First-principles data

[PBEsol] Ta2CrS6 (C2/m), sheet, 2 layers: net magnetic moment = 0.3 μB/atom
[PBEsol] IrFe₂ (C2/m), (100) surface, 8.3 Å film: net magnetic moment = 1.6 μB/atom
[LDA] AuPt₂Fe, thin (112̄0)-oriented layer, about 8 Å thick, with Li for the outermost Au: net magnetic moment = 0.9 μB/atom
[r2SCAN] SnFe₃ (Pm3̄m), (111) surface, 6.5 Å film: net magnetic moment = 2.0 μB/atom
[TM] Pt₃Rh₃IrFe₂ (Cm) (remark: not the ground state): net magnetic moment = 0.8 μB/atom
[PBEsol] GaSc₃, thin (101̄0)-oriented layer, about 11 Å thick, with Fe for the outermost Sc: net magnetic moment = 0.7 μB/atom
[r2SCAN+rVV10] SrCuNiF6 (C2): net magnetic moment = 0.3 μB/atom
[HSE12s] double perovskite CrCa₂SbO₆, (010) surface, 8.3 Å film: net magnetic moment = 0.2 μB/atom